DFT results

pristine W(110), reaction Hf(NMe2)4 → Hf(NMe2)3* + NMe2* (Hf(NMe2)4 = tetrakis(dimethylamido)hafnium) at a full inhibitor layer of CF3C2H4SH (bound by CF3C2H4SH → C3H4SF3* + ½ H2; 6.1 per nm²), 1.48 nm² cell, gas at 10 Pa
functional: transition-state theory on optB88-vdW//r²SCAN+rVV10
remark: not checked against measurements; a surface atom is drawn up, over an unknown barrier; from a constrained structure, not a true saddle; with estimated vibrations
decadic logarithm of the rate coefficient in s⁻¹ for reaction out of the adsorbed state at 250 °C: -84.7

fluorine-functionalized amorphous HfO2 at a coverage of 6.7 F/nm², reaction F* + Hf(MeCp)2Me(OMe) → OMe* + Hf(MeCp)2MeF (Hf(MeCp)2Me(OMe) = methoxo(methyl)bis(methylcyclopentadienyl)hafnium), 1.19 nm² cell
functional: HSE06-D3(BJ)//r²SCAN+rVV10
remark: not checked against measurements; one patch of a glass that a learned potential made; the slab has a lower form
reaction energy to the adsorbed products, relative to the separated reactants: -1.53 eV
reaction energy to the fully separated products, referenced to the separated reactants: -0.23 eV
desorption energy of the gaseous by-product: 1.30 eV

Si(100)-(2×1), with one OH and one H on each dimer, and every OH on the same side of the row, reaction Si-H* + RuCp2 → Si-Ru(C5H5)* + CpH (with further changes of bonds; RuCp2 = bis(cyclopentadienyl)ruthenium), 1.18 nm² cell
functional: rev-vdW-DF2//r²SCAN+rVV10
remark: not checked against measurements
annealed-surface reaction energy, separated reactants to separated products: 0.37 eV

bare TiN(100), reaction MoCl5 → MoCl5* (between the inhibitors) at a full inhibitor layer of benzenethiol (bound by PhSH → C6H5S* + ½ H2; 2.8 per nm²), 1.78 nm² cell, gas at 10 Pa
functional: transition-state theory on optB88-vdW//r²SCAN+rVV10
remark: not checked against measurements; a lower path may exist; from a constrained structure, not a true saddle; the inhibitors move aside, over an unknown barrier; the product can fall back, so it assumes a further step that takes 1 s; the top may be a constrained point on the way into the layer; with estimated vibrations
log10 of the site-normalised net rate (s⁻¹) at 250 °C, parallel reactions not considered: -5.5
log10 of the site-normalised net rate (s⁻¹) at 400 °C, parallel reactions not considered: -1.5
log10 of the site-normalised net rate (s⁻¹) at 550 °C, parallel reactions not considered: -1.0

amorphous Al2O3 with 7.2 OH per nm², reaction MoF6 → MoF5* + F* at a full inhibitor layer of (dimethylamino)trimethylsilane (bound by SiMe3(NMe2) + H* → SiC3H9* + C2H7N; 2.7 per nm²), 1.11 nm² cell, gas at 10 Pa
functional: transition-state theory on rev-vdW-DF2//r²SCAN+rVV10
remark: not checked against measurements; one patch of a glass that a learned potential made; the slab has a lower form; with estimated vibrations
decadic logarithm of the rate coefficient in s⁻¹ for reaction out of the adsorbed state at 400 °C: -7.6

Ge(100)-(2×1):H with one H per dimer atom, reaction Ge-H* + PH2(tBu) → Ge-tBu* + PH3 (PH2(tBu) = (tert-butyl)phosphine), 1.28 nm² cell
functional: rev-vdW-DF2//r²SCAN+rVV10
remark: not checked against measurements
reaction energy to the fully separated products, referenced to the separated reactants: -0.31 eV

H-terminated 4H-SiC(0001) (one H per surface Si atom), reaction Si-H* + Hf(OtBu)4 → Si-OtBu* + HfH(OtBu)3 (Hf(OtBu)4 = tetrakis(tert-butoxo)hafnium), 1.56 nm² cell, gas at 10 Pa
functional: transition-state theory on optB88-vdW//r²SCAN+rVV10
remark: r2SCAN+rVV10 missed its lab check on sticking probabilities; a lower path may exist; on the hexagonally stacked one of this polytype's two terraces; with estimated vibrations
log10 of the site-normalised net rate (s⁻¹) at 150 °C, parallel reactions not considered: -29.9
log10 of the site-normalised net rate (s⁻¹) at 250 °C, parallel reactions not considered: -25.4
log10 of the site-normalised net rate (s⁻¹) at 350 °C, parallel reactions not considered: -22.3
log10 of the site-normalised net rate (s⁻¹) at 450 °C, parallel reactions not considered: -20.1

product state of O-H* + MoCp2H2 → O-MoH(C5H5)2* + H2 on a-Ta2O5 at 4.7 OH nm⁻², reaction MoH(C5H5)2* + H2 → MoH2(C5H5)2* + H* (with that H on an atom that held the fragment, and then MoC10H12 leaves to the gas), 1.27 nm² cell
functional: optB88-vdW//r²SCAN+rVV10
remark: not checked against measurements; one patch of a glass that a learned potential made; the precursor's own reaction is doubtful; the slab has a lower form
reaction energy to the adsorbed products, relative to the separated reactants: -0.16 eV
reaction energy to the fully separated products, referenced to the separated reactants: 1.29 eV
desorption energy of the gaseous by-product: 1.45 eV

Mo(110), with half a layer of O in threefold hollows (2×1), HfCl4 adsorbed on a full inhibitor layer of butanethiol (bound by BuSH → C4H9S* + ½ H2; 5.0 per nm²), less one molecule per cell,, 1.82 nm² cell
functional: optB88-vdW//r²SCAN+rVV10
remark: not checked against measurements; the reference layer relaxed to a lower form
molecular adsorption energy (negative if bound): -0.58 eV

pristine Ru(0001), reaction [C2H3O2]* + Ru(cymene)(chd) → [C2H3O2]Ru(cymene)* + chd (Ru(cymene)(chd) = (1,3-cyclohexadiene)(p-cymene)ruthenium) at a full inhibitor layer of acetic acid (bound by AcOH → C2H3O2* + ½ H2; 7.6 per nm²), 1.57 nm² cell, gas at 10 Pa
functional: transition-state theory on r²SCAN+rVV10
remark: not checked against measurements; a spectator ligand has slipped on or left its metal; from a constrained structure, not a true saddle; the constraint may raise the top; with estimated vibrations
log10 of the site-normalised net rate (s⁻¹) at 150 °C, parallel reactions not considered: -33.4
log10 of the site-normalised net rate (s⁻¹) at 250 °C, parallel reactions not considered: -26.9
log10 of the site-normalised net rate (s⁻¹) at 350 °C, parallel reactions not considered: -22.8

model SiOCH: methylated a-SiO2, 2.8 Si-CH3 nm⁻², 1.4 OH nm⁻², bis(acetylacetonato)dicarbonylruthenium adsorbed on a full inhibitor layer of acetic acid (bound by AcOH + OH* → C2H3O2* + H2O; 0.7 per nm²), 1.45 nm² cell
functional: rev-vdW-DF2//r²SCAN+rVV10
remark: not checked against measurements; crowded by its periodic images; one patch of a glass that a learned potential made; the slab may have a lower form
molecular adsorption energy (negative if bound): -0.88 eV

clean CoSi2(111) terminated by a Si-Co-Si trilayer, reaction [C5H14NSi]* + Ru(tmm)(CO)3 → [C5H14NSi]Ru(tmm)(CO)2* + CO (Ru(tmm)(CO)3 = tricarbonyl(trimethylenemethane)ruthenium) at a full inhibitor layer of (dimethylamino)trimethylsilane (bound by SiMe3(NMe2) → SiC5H14N* + H*; 2.7 per nm²), 1.10 nm² cell, gas at 10 Pa
functional: transition-state theory on rev-vdW-DF2//r²SCAN+rVV10
remark: not checked against measurements; from a constrained structure, not a true saddle; the final products' energy is unknown; with estimated vibrations
log10 of the site-normalised net rate (s⁻¹) at 150 °C, parallel reactions not considered: -41.5
log10 of the site-normalised net rate (s⁻¹) at 250 °C, parallel reactions not considered: -34.1
log10 of the site-normalised net rate (s⁻¹) at 350 °C, parallel reactions not considered: -29.1